Calculated properties

When Al2GeO5 (space group Cmcm, #63) is calculated with HSE, the theoretical Eg^dir is 6.02 eV and the theoretical SOC-corrected band gap is 6.02 eV.